Compound, System, Method, Remark, Result
"NH2/NH-terminated β-Si3N4(0001) (6.0 NH2/nm², 6.0 NH/nm²)", "etch step (*N)2(*NH)SnF + HF(g) + H2O(g) → (*N)2SnF2···*NH2 + H2O(g) (HF adding across the Sn-N back bond (to *NH), with H2O as the proton's relay; Sn in place of the reacting Si atom), 1.50 nm² surface cell", HSE06-D3(BJ)//r2SCAN+rVV10 with a ωB97M-V cluster correction, not checked against measurements, ΔE_ads of the co-adsorbed reactant pair (negative if favorable) -1.38 eV
a-SiO2 with a surface fluorine concentration of 4.1 at./nm², "etch step (*O)SiF3 + HF(g) + H2O(g) → *OH + H2O(g) + SiF4(g) (HF breaking the last Si-O back bond, with H2O as the proton's relay; once the site has reacted with 1 HF), scission of the 1.61 Å bond at the Si with starting bonds Si-F 1.56, 1.57, 1.57 Å and Si-O 1.61 Å, in-plane cell area 1.45 nm²", HSE06-D3(BJ)//r2SCAN+rVV10, "not checked against measurements; one patch of a glass that a learned potential made; one site of one small amorphous model; the surface is metastable, as it has a lower form", "ΔE_ads of the co-adsorbed reactant pair (negative if favorable) -0.89 eV; relative energy of the separated products (separated reactants = 0) -0.18 eV; ΔE_rxn (separated reactants → separated products, best site found) -0.23 eV; reaction energy ΔEr (free reactants to adsorbed products, desorption excluded) -1.13 eV; energy change on desorption of both gaseous product molecules 0.95 eV"